Calculated properties

crystal, symmetry, theory, remark, result
Ca2Cu15Ga2, "R-3m, #166", DFT-r2SCAN, -, unscreened plasma energy of free electrons 5.04 eV; lowest plasmon 11.71 eV; plasmonic quality −ε1/ε2 at 633 nm 1.1; sunlight absorbed by an opaque piece 23 %; daylight through a 10 nm film 31 %; width of hyperbolic range 0.00 eV
YTa2Pd9, "P4/mmm, #123", DFT-r2SCAN, -, site moments (Ta) 0.20 μB
RbKBeI4, "P2_1/m, #11", r²SCAN+rVV10, -, volume 39 Å³ per atom
C5H4AgN5O4, "P2_1/c, #14", r²SCAN+rVV10, -, formation energy -0.2 eV per atom
Ti3Mn2Ge3, "P6_3/mcm, #193", DFT-r2SCAN, -, formation energy -0.5 eV per atom
LaYGe3, "Cmcm, #63", DFT-r2SCAN, -, states at the Fermi level 0.60 per eV per atom
Cu2SiSe3, "Imm2, #44", DFT-r2SCAN, -, states at the Fermi level 0.054 per eV per atom
ZrNiIn, "P-62m, #189", DFT-r2SCAN, "metallic, and in good metals electrons carry most of the heat", bulk over shear modulus 1.93; longitudinal sound speed 5.27 km/s; transverse sound speed 2.92 km/s; mean sound speed 3.25 km/s; Debye temperature 371 K; minimum lattice thermal conductivity 0.91 W/(m K)
Zr5Pb3S, P63/mcm, DFT-r2SCAN, -, volume 22 Å³ per atom
RaCo2(AsO4)2, "R-3, #148", r²SCAN+U, -, effective density of valence states at 300 K 1.4e+21 per cm³; distance to the next valence band of its spin 0.29 eV; distance to the valence top of the other spin 0.26 eV
TbNiAl2, "Cmcm, #63", DFT-r2SCAN, -, quadrupole coupling size (Al) 7.83 MHz; highest NQR line (Al) 2.34 MHz
C7H7LiO4, "P2_1/c, #14", r²SCAN+rVV10, -, hole mass (along b) 6.1 m_e; hole mass (at 13° from [10−1]) 45 m_e